DFT results

| Crystal | Symmetry | Functional | Formation energy from the elements [eV atom⁻¹] |
|---|---|---|---|
| ZnPo | F-43m, cubic | r2SCAN | -0.3 |